Computed values

DFT (r2SCAN) run on hexagonal AuHf2 [P63/mmc], (10-11) slab finished: WF = 4.01 eV